Calculations on the (110) surface of MgRhPdZn (F-43m) (6.4 Å film) with r2SCAN+SOC yield a surface energy of 1.59 J/m2.
With DFT-HSE06, we obtain for Ba_As^0 in cubic Ba2As (Fm-3m, #225) (in the arsenic-rich limit, using a cell of 24 atoms) (remark: doubtful: it includes the strain energy of another functional's geometry) a defect formation energy of 7.36 eV.
With HISS+SOC, we obtain for a 2D sheet of orthorhombic MoSSe (Pnnm, #58) (2-layer) a mean electron mass of 0.38 m_e.
Calculations on a thin (10-10)-oriented layer of Mg2Ir3Sb (about 8 Å thick, orientation given in the ordered crystal's axes, with cadmium in place of the outermost magnesium) with DFT-HSE06 yield a calculated band gap of 0.00 eV.
Calculations on Sc4SiSe3 (I4/mmm) with DFT-PBEsol yield an elastic constant C33 of 192.4 GPa, an elastic constant C44 of 38.13 GPa, a Poisson's ratio (Hill average) of 0.242, a longitudinal speed of sound in a polycrystal of 5.871 km/s, a transverse speed of sound in a polycrystal of 3.427 km/s and an elastic Debye temperature of 419.2 K.
Calculations on VTi3C3N (R3m) with TM yield a density of states within about 0.4 eV of the Fermi level of 0.334 states/eV per atom.
Calculations on monoclinic Sc6ON4 (C2/m, #12) with DFT-HSE06 yield a calculated band gap of 0.00 eV.
Calculations on V_B^0 in tetragonal B4PAsSb2 (I-42m, #121) (32-atom supercell, referenced to the pure elements) with MACE-MPA-0 (machine-learned potential) yield a defect formation energy of 0.34 eV.
With HISS, we obtain for trigonal BaAlSnH (P3m1, #156) a calculated band gap of 1.24 eV.
With DFT-PBEsol, we obtain for V_K^0 (site 2 of 3) in monoclinic CsK3Au2Sb2 (Pm, #6) (32-atom supercell, referenced to the pure elements) a defect formation energy of 1.26 eV.
With DFT-HSE06, we obtain for PdTeO3 (P21/m) a calculated smallest direct gap of 2.463 eV and a hole mass (harmonic mean over directions) of 1.488 m_e.
With DFT-r2SCAN, we obtain for monoclinic MgSiPAs (Cc, #9) a calculated smallest direct gap of 1.535 eV.
With DFT-r2SCAN, we obtain for Sb_Ir^0 (next to 6 La and 3 Sb) in trigonal LaIrSb (P31m, #157) (27-atom supercell, referenced to the pure elements) a defect formation energy of 1.20 eV.
With HSEsol+SOC, we obtain for the (100) surface of Ba2Ag (I4/mmm) (12.2 Å film) a work function of 2.63 eV.
Calculations on the (110) surface of Cd3HgSe4 (Pmn21) (11.3 Å film) with DFT (LDA) (remark: doubtful: it includes the strain energy of another functional's geometry) yield a surface energy of 0.34 J/m2.
Calculations on Zr_Ta in tetragonal TiTaGe (I4/mmm, #139) (1 out of 10) with DFT-HSE06 yield a density of states within about 0.4 eV of the Fermi level of 0.463 states/eV per atom.
Calculations on a neutral Y-on-Al antisite (next to 5 Al, 2 Y and 3 Zn) in Y3Zn4Al7 (P-1) (28-atom cell) with DFT (LDA) yield a density of states within about 0.4 eV of the Fermi level of 0.404 states/eV per atom.
Calculations on Si_P (site 4 of 4) in monoclinic InAl2BP4 (Pm, #6) (1 out of 16) with DFT-HSE06 (remark: doubtful: it includes the strain energy of another functional's geometry) yield a substitution energy of 1.30 eV.
Calculations on a (100) film of TiPt3 (about 8 Å thick, with Ir for the outermost Pt) with DFT-r2SCAN yield a density of states within about 0.2 eV of the Fermi level of 0.828 states/eV per atom.
With DFT-r2SCAN, we obtain for Pt substituting for Ni (site 1 of 2) in TiNi3 (C2/m) (1 in 27) a lattice constant a of 8.790 Å, a lattice constant b of 5.076 Å, a lattice constant c of 6.870 Å, a mean distance from the doped site to its 12 nearest neighbours of 2.584 Å and a change in volume per atom of 1.360 %.
Calculations on Bi_In in antiperovskite La3InO (Pm-3m, #221) (1 out of 8) with DFT-HSE06 (remark: doubtful) yield a substitution energy of -0.23 eV.
Calculations on trigonal Y3PdAg2(11-20) surface (P-3m1, #164) (10.0 Å thick film) with DFT-HSE06 yield a density of states within about 0.2 eV of the Fermi level of 0.673 states/eV per atom.
With DFT-PBEsol, we obtain for tetragonal Mg2Hf2Ti(110) surface (I4/mmm, #139) (6.4 Å thick film) a surface energy of 1.56 J/m2.
With SOGGA, we obtain for tetragonal TiAu4(101) surface (I4/m, #87) (16.9 Å thick film) a density of states within about 0.2 eV of the Fermi level of 0.499 states/eV per atom.
Calculations on monoclinic Ta2W2S7Se (Cm, #8) with r2SCAN+D3(BJ) yield a mean spacing of the layers of 6.177 Å.
Calculations on V4SeS3 (Pm) with DFT-r2SCAN yield a calculated band gap of 0.00 eV.
Calculations on the (001) surface of TiNb4C4 (I4/m) (4.4 Å film) with r2SCAN+SOC yield a density of states within about 0.2 eV of the Fermi level of 0.459 states/eV per atom.
With DFT-PBEsol, we obtain for the (001) surface of Ni8Te (I4/mmm) (3.6 Å film) a net moment of 0.44 μB/atom.
Calculations on monoclinic Sr2ZnPAs(100) surface (P21/m, #11) (7.0 Å thick film) with r2SCAN+rVV10 yield an ionization energy of 3.24 eV.
Calculations on CsLiGeF6 (C2) with DFT-HSE06 yield a median energy of the optical transitions of 16.66 eV.
With PBEsol+DMFT, we obtain for Cl_Br (5-fold site) in orthorhombic Na2FeBr4 (Cmmm, #65) (dopant: Cl, 12.5%) a largest lasting moment of a d shell in the paramagnet of 3.893 μB and a largest instantaneous moment of a d shell of 3.907 μB.
With DFT (LDA), we obtain for a thin (11-20)-oriented layer of HgZn2S3 (about 8 Å thick, orientation given in the ordered crystal's axes, with tellurium in place of the outermost sulfur) a calculated smallest direct gap of 1.892 eV.